First-principles data

CaO2 (Pna21) by DFT (r2SCAN) -> volume 12.4 Å³ per atom
Cs2P3 (Fmmm) by a fit to the RPA's screening (on r2SCAN's bands) -> inverse range of the screening 1.15 Å⁻¹
BiCoO3 (Pcca) by DFT (r2SCAN) -> computed least direct gap 0.23 eV
Gd2Mg8Bi7 (R-3m) by r2SCAN+rVV10 -> volume 28.5 Å³ per atom
Tl2CdGeTe4 (I-42m) by DFT (r2SCAN) -> shear modulus 11 GPa, Young's modulus 29 GPa
monoclinic U$_3$P$_3$S (#11) by DFT (r2SCAN) -> density 9.09 g/cm³, energy above competing phases 61 meV/atom, cohesive energy 5.56 eV/atom, states at Fermi level 0.63 per eV per atom
hexagonal Ni$_2$Ta$_9$S$_6$ (#189) by r2SCAN+rVV10 -> volume 17.6 Å³ per atom
trigonal CeYNi$_2$P$_2$ (#164) by DFT (r2SCAN) -> magnetic moment 0.15 μB per atom